## monoclinic hafnium dioxide (P2_1/c), (F_i–Si_Hf) defect complex, charge -1, C1 symmetry, local vibrational mode: the 3rd highest of 4
HSE06 at r²SCAN's lattice results
remark: its lab check passed, but had no case like this
vibrational frequency in the harmonic approximation: 978 cm^-1

## gas-phase dissociative electron attachment e⁻ + Se(OEt) → Se⁻ + OEt
ωB97M-V//ωB97X-D3(BJ) results
remark: not checked against measurements; a structure keeps a stray imaginary mode
minimum energy thermochemically required for the reaction at 0 K: 0.35 eV

## Nb adatom on free-standing single-layer 1H-MoS2 with a 21.8° tilt boundary of 5- and 7-fold rings containing Mo-Mo bonds
RPBE on r²SCAN+rVV10 geometries results
remark: not checked against measurements; leaving the opening costs more
out-of-plane migration barrier through the layer from the landing site: 1.23 eV

## diamond cubic elemental silicon, (O_i–Au_Si) defect complex, charge 0, spin 1/2, about Cs symmetry, nucleus: Si with 4 Si at 2.33 to 2.36 Å, 4.72 Å from the atom with the most spin, mean of 2 alike
HSE06 results
local spin population from Voronoi analysis: 0.016 electrons
s-projected spin magnetization within the atom's PAW sphere: 0.001 electrons
N_p↑ − N_p↓ in the atom's PAW sphere: 0.007 electrons